1. (101̄0) slab in vacuum with 7 cation layers cleaved from bulk wurtzite AlN (space group P6_3mc), unpassivated: r2SCAN+rVV10 (remark: not checked against measurements) surface stress σs parallel to the 3.10 Å side of the cell (+ tensile, − compressive) -2.74 N/m, surface stress in the in-plane direction orthogonal to the 3.10 Å edge of the surface cell (positive values tensile) -1.04 N/m, abs. shear surface stress (along the 3.10 Å cell axis) 0.00 N/m